crystal & space group & method & result \\
\hline
PdIrO4 & P2/m & r²SCAN & D$_{calc}$ 9.39 g/cc; energy above the convex hull of competing phases -20 meV/atom; cohesive energy per atom 4.48 eV/atom; N(E$_F$) 0.12 per eV per atom \\
Rb$_7$NbAs$_4$ & No. 31 & r2SCAN+rVV10 & D$_{calc}$ 3.87 g/cc; energy above the convex hull of competing phases -28 meV/atom; cohesive energy per atom 2.67 eV/atom \\